DFT results

DFT-PBEsol gives monoclinic ordered Zr0.5Ti0.5Nb2Si6 in P2, No. 3 a formation energy from the elements of -0.66 eV/atom.